DFT results

Q: What does G0W0+BSE give for cubic perovskite rubidium calcium hydride?
A: The binding energy of the lowest Q = 0 exciton is 0.667 eV, the spectral position of the lowest-energy bright exciton is 5.261 eV and the n(589 nm) with excitonic effects is 1.816.

Q: What does N12 give for Zn3SiO in Imma?
A: The D(E) averaged from about 0.2 eV below to about 0.2 eV above E_F is 0.166 states/eV per atom.

Q: What does DFT-r2SCAN give for MgSc3Au2 in P4/mmm?
A: The crystallographic density D_x is 7.439 g/cm³, the mean nearest-neighbour distance is 2.935 Å, the a is 3.458 Å, the unit-cell parameter c is 10.33 Å and the average nearest-neighbor distance at the 8-coordinate Au site is 2.940 Å.

Q: What does PET-OMat-S (machine-learned potential) give for SrCuTiH6 in F-43m (remark: without LO-TO splitting)?
A: The highest phonon wavenumber at q = 0 (without LO–TO splitting) is 1425 cm-1.